First-principles data

HgMnTe2 in P-3m1 was studied in DFT-PBEsol (remark: doubtful), where its magnetic moment per atom equals 0.63 Bohr magnetons per atom.
trigonal MnZnO₂ in P3m1 (+1.5% isotropic strain within the (0001) plane) was studied in DFT-PBE, where its magnetic moment per atom equals 1.24 Bohr magnetons per atom.